{"formula": "aqueous Si-Si cleavage reaction between H3PO4 and the Si(SiH3)(OH)2-SiH3 cluster model of silicon", "case": "adduct-free direct pathway, 1 M etchant, 3 added explicit waters", "xc": "r2SCAN-D4/SMD//B3LYP-D4", "remark": "this method missed its lab check", "ΔG‡ at 25 °C (maximum rise in G from the reactants or any prior minimum) [kJ/mol]": 86.2, "lg(k/s⁻¹) per bond from Eyring theory at 25 °C and c(etchant) = 1 mol/L": -2.3}
{"formula": "a free-standing (110) film of 8 cation layers cut from monoclinic (P21/c) ZrO2", "case": "with 3 × (O added as a peroxide) on each face per 39 Å² cell", "xc": "r2SCAN+rVV10", "remark": "not checked against measurements", "effective coordination number in cation layer 1 from the surface, averaged over both faces": 6.4, "effective coordination number in cation layer 2 from the surface, averaged over both faces": 7.5, "effective coordination number in cation layer 3 from the surface, averaged over both faces": 6.6, "effective coordination number in cation layer 4 from the surface, averaged over both faces": 6.7}
{"formula": "zinc-blende boron nitride", "case": "phosphorus on the boron site, N_defect = 1E+20 cm-3, zero defect charge", "xc": "PBEsol (partly with r2SCAN force constants) + T-matrix and Boltzmann transport", "remark": "the same calculation in r2SCAN missed its lab check; from a small supercell, whose images affect the defect strongly", "drop in κ_lat at T = 300 K [%]": 58, "defect-induced thermal resistivity at 300 K [m K/kW]": 1.6}
{"formula": "MoI4 adsorbed on Si-terminated hexagonal MoSi2(10-11)", "xc": "rev-vdW-DF2", "remark": "this method missed its lab check on binding energies; the surface itself rearranges", "adsorption free energy in the harmonic approximation at 200 °C and 10 Pa [eV]": -2.12, "adsorption free energy in the harmonic approximation at 300 °C and 10 Pa [eV]": -1.81, "adsorption free energy in the harmonic approximation at 400 °C and 10 Pa [eV]": -1.50}
{"formula": "a (110) superlattice of rutile TiO2 and SiO2", "case": "1 and 1 cation planes in turn, stress-free, space group Pmm2, the ideal rutile cell's axes a ≤ b", "xc": "DFT-LDA", "remark": "not checked against measurements", "unit-cell dimension a [angstrom]": 4.400, "length of lattice vector b [angstrom]": 4.400, "c lattice parameter [angstrom]": 2.781, "volume per f.u. [Å3]": 26.92, "largest absolute difference between a cell angle and 90° [°]": 0.1}
{"formula": "the gas-phase reaction CoCp(C2H4)(CO) → CoCp(C2H4) + CO", "xc": "CCSD(T)//PBE0-D3(BJ)", "remark": "a large T1 diagnostic", "bond dissociation enthalpy (BDE) at 298 K [kJ/mol]": 160.9}
{"formula": "methylated amorphous SiO2 (a model of SiOCH), with 2.8 Si-CH3 and 1.4 OH per nm²", "case": "1,3-diisopropylimidazol-2-ylidene adsorbed, 1.45 nm² cell", "xc": "ωB97M-V//r2SCAN+rVV10", "remark": "not checked against measurements; one patch of a glass that a learned potential made; the slab may have a lower form", "adsorption energy for molecular (undissociated) adsorption, negative if favourable [eV]": -0.96}
{"formula": "Si dangling bond with two Si and one O back bonds near the interface of Si(001) with a Hf0.5Zr0.5O2/SiO2 stack", "case": "0.5 Å into the Si from interface 4, the lower (001) face of Si against SiO2, total charge 0, reaction: Si• + H2 → Si-H + H", "xc": "RPBE + transition-state theory with a kT/h prefactor", "remark": "one path at one site in one model; the released atom ends up bonded, not free; the same calculation in HSE06 missed its lab check", "base-10 logarithm of the zero-point-corrected forward rate in s⁻¹ at 125 °C": 0.3, "base-10 logarithm of the zero-point-corrected forward rate in s⁻¹ at 400 °C": 5.7, "decadic logarithm of the ZPVE-corrected rate constant of the reverse reaction in s⁻¹ at 125 °C": -0.5, "decadic logarithm of the ZPVE-corrected rate constant of the reverse reaction in s⁻¹ at 400 °C": 5.2}
{"formula": "H2 dissociation (H2* → 2 H*) on Rh(111) with 2.0 preadsorbed CH2CHCH2 per nm²", "case": "periodic surface cell of 1.01 square nanometres", "xc": "rev-vdW-DF2", "remark": "this method missed its lab check on clean surfaces' barriers", "Ea,rev (from separately adsorbed products) [eV]": 0.64, "ETS relative to the gas-phase reactant [eV]": -0.38, "ΔEa,app (covered − clean), with gas-phase reference states [eV]": 0.06}
{"formula": "a-Al2SiO5", "case": "reaction Si-O + NH3 → Si-NH2 + H-O of one molecule with one Si-O bond, one site chosen for a low-lying TS, bond length 1.61 Å, attacked Si neighbors: 4 O, leaving O neighbors: 1 Si + 1 Al, Si–O–Al angle: 122°", "xc": "r2SCAN on r2SCAN+rVV10 geometries", "remark": "not checked against measurements; a learned potential made the glass; other bonds change too; the search is unsure in glasses with a metal", "initial-state energy (molecule next to the bond) referenced to the free gas and the bare glass [eV]": -0.41}
{"formula": "tetragonal dicopper antimonide", "sg": "No. 129", "case": "(101)-oriented single crystal, current direction [010], completely diffuse boundary scattering at the surfaces", "xc": "r2SCAN + a Boltzmann size-effect model", "remark": "not checked against measurements; its bulk resistivity comes from a calculation that missed its lab check", "resistivity of a 5 nm wide square wire at 295 K [μΩ cm]": 29.4, "resistivity of a 10 nm wide square wire at 295 K [μΩ cm]": 19.0, "resistivity of a 20 nm wide square wire at 295 K [μΩ cm]": 13.6}
{"formula": "amorphous 2:1:2 indium-gallium-zinc oxide", "case": "Zn atom (bonded to 4 O; 3.81 Å from the defect) at an O vacancy holding one H (charge +1; as H on metal; the missing O was bonded to 1 In, 1 Ga and 1 Zn; nearest metals Ga at 1.8 Å, Zn at 1.9 Å, In at 2.2 Å, In at 3.5 Å and Ga at 3.5 Å)", "xc": "r2SCAN meta-GGA", "remark": "not checked against measurements; a learned potential made the glass; without the cell's charged background, about 0.2 eV higher per unit of positive charge; with the core hole its sign may differ", "initial-state Zn 1s core-level binding energy shift relative to the Zn average in the defect-free film [eV]": 0.14, "initial-state chemical shift of the Zn 1s XPS binding energy from the same atom's defect-free value [eV]": 0.03}
{"formula": "iron–xenon neutral-atom pair in isolation", "case": "lowest electronic state found, relative to the separated-atom limit", "xc": "scalar-relativistic LDA", "remark": "not checked against measurements", "potential energy of interaction with the atoms 2.2 Å apart [eV]": 0.714, "potential energy of interaction with the atoms 2.4 Å apart [eV]": 0.128, "potential energy of interaction with the atoms 2.6 Å apart [eV]": -0.082, "potential energy of interaction with the atoms 2.8 Å apart [eV]": -0.149, "potential energy of interaction with the atoms 3 Å apart [eV]": -0.159, "potential energy of interaction with the atoms 3.25 Å apart [eV]": -0.146}
{"formula": "T-phase (P42/nmc) HfO2 (112) film with 8 layers of metal ions and vacuum on both sides", "case": "indexed using lattice constants 3.6 × 3.6 × 5.2 Å, double-sided O adsorption as peroxo species, +1 O per face per lateral cell of 36 Å²", "xc": "r2SCAN+rVV10", "remark": "not checked against measurements", "cation layer 7 effective coordination number (layers numbered from the higher-vacuum-level side)": 6.7, "cation layer 8 effective coordination number (layers numbered from the higher-vacuum-level side)": 5.8}
{"formula": "Ba dissolved interstitially in a-SiCN:H with 39% H", "case": "charge state q = 0, lowest-energy site per supercell, averaged over supercells", "xc": "DD-PBE0 on r2SCAN geometries", "remark": "not checked against measurements; the glass is a bond-switching model", "insertion energy relative to an isolated Ba atom [eV]": -2.67}
{"formula": "initially bare α-MoO3(010), after adsorbing 3.1 HF per nm²", "case": "reaction HF(g) → HF(surface, split or whole), 1.29 nm² cell", "xc": "HSE06//r2SCAN+rVV10", "remark": "not checked against measurements; the slab may be too thin", "average reaction energy from zero to this coverage [eV]": -0.28, "mean reaction energy between 1.5 nm⁻² and this coverage [eV]": -0.38}
{"formula": "a shorted capacitor of polar (Pca21) Hf0.5Zr0.5O2 (001) between Al(111) electrodes", "case": "8 cation planes thick, ordered alloy, fcc Al strained to fit the film, abrupt single-domain model, polarization counted from cubic fluorite", "xc": "RPBE on r2SCAN+rVV10 geometries", "remark": "the same calculation in r2SCAN+rVV10 missed its lab check; the electrode is strained by up to 6.9%; includes any change in the interface's bonding", "n-type Schottky barrier for P away from the electrode relative to P toward it [eV]": -0.01}
{"formula": "HfI4/θ-TaN(0001), bare Ta termination", "case": "associative (non-dissociative) adsorption at 1.12 nm⁻²", "xc": "vdW-DF2", "remark": "partly dissociated, with a bond stretched by over 18%; the surface is metastable, as it has a lower form", "shortest bond from adsorbate Hf to surface Ta [angstrom]": 2.85}
{"formula": "gas-phase reaction CH3CH(CH3)NCH2 → CH3CHCH2 + CH2NH", "xc": "ωB97M(2)//PBE0-D3(BJ)", "remark": "not checked against measurements", "reaction enthalpy at 298 K [kJ/mol]": 95.7}
{"formula": "amorphous Si3N4 with 4.3 NH2 and 4.3 NH per nm²", "case": "(dimethylamino)dimethyl(3,3,3-trifluoropropyl)silane adsorbed, 1.16 nm² cell, gas at 10 Pa", "xc": "transition-state theory on r2SCAN+rVV10", "remark": "not checked against measurements; one patch of a glass that a learned potential made; the slab has a lower form", "log10 θeq of the intact molecule at 250 °C, neglecting reactions": -7.0}
{"formula": "reaction Si(CH3)3(OC(CF3)(CHC(CF3)(O)))* → hfac* + Si(CH3)3* on Ir(111)", "case": "hfac: hexafluoroacetylacetonate", "xc": "RPBE//rev-vdW-DF2", "remark": "the reactant is unbound in this method, so this means little", "barrier height from the adsorbed reactant to the transition state [eV]": 1.34}
{"formula": "one W atom replacing one Si atom 4.1 Å under the Si-terminated (10-12) face of NbSi2", "xc": "rev-vdW-DF2", "remark": "this method missed its lab check on pure metals", "substitution energy of W for Si relative to bulk W and bulk Si [eV]": 2.41}
{"formula": "In dangling bond (backed by two As and two O) near the interface of Al2O3 on In-terminated InAs(001)", "case": "1.0 Å into the InAs from interface 1, the upper cation-terminated (001) face of InAs against Al2O3, total charge 0, reaction: In• + H2 → In-H + H", "xc": "r2SCAN meta-GGA", "remark": "one path at one site in one model; the released atom ends up bonded, not free; may include a change elsewhere in the stack; a carrier stays in the bands, so the reacting atoms have another charge; only H's modes are counted; not checked against measurements", "ZPE(TS) − ZPE(initial state), H isotope [eV]": -0.123, "ZPE(TS) − ZPE(initial state), D isotope [eV]": -0.087, "ZPE(transition state) − ZPE(final state) for hydrogen [eV]": -0.118, "zero-point correction to the reverse barrier with deuterium [eV]": -0.084, "ZPE(final state) − ZPE(initial state), H isotope [eV]": -0.005, "zero-point energy contribution to ΔE of reaction, with deuterium [eV]": -0.003}
{"formula": "amorphous In-Ga-Zn oxide (In:Ga:Zn = 1:1:2)", "case": "In atom (neighbours O at 2.06, 2.12, 2.14 and 2.37 Å; nearest metal Zn at 2.80 Å; 1.93 Å from the defect) with the most spin in its sphere at an O vacancy holding one H (charge 0; as H on metal; the missing O was bonded to 2 Ga and 1 Zn; nearest metals In at 1.9 Å, Zn at 2.2 Å, Ga at 2.7 Å, In at 3.0 Å and Ga at 3.1 Å)", "xc": "r2SCAN meta-GGA", "remark": "a learned potential made the glass; it may ionize in a larger cell; this form is never the stable one in HSE06", "site-projected s spin magnetisation (PAW sphere) [electrons]": 0.126, "p-electron spin moment of the atom within its PAW sphere [electrons]": 0.073, "d-orbital spin population in the atom's PAW sphere [electrons]": 0.007}